Computed values

1. normal-density SiO2 continuous random network generated by bond switching, one CH4 molecule, TS geometry at one supercell's bottleneck, ringed by 7 Si and 7 O atoms and centred 2.23 Å from the nearest atom of the empty host, with a closest H–O contact of 1.95 Å: r2SCAN+rVV10 (remark: the glass is a bond-switching model) highest harmonic vibrational wavenumber of the guest in the rigid glass 3400 cm⁻¹, 2nd highest harmonic vibrational wavenumber of the guest in the rigid glass 3290 cm⁻¹, ω_harm of the guest (3rd highest mode, fixed host) 3210 cm⁻¹, 4th highest harmonic normal-mode frequency of the gas species with the glass network fixed 3100 cm⁻¹, 5th highest harmonic normal-mode frequency of the gas species with the glass network fixed 1620 cm⁻¹, 6th highest harmonic normal-mode frequency of the gas species with the glass network fixed 1560 cm⁻¹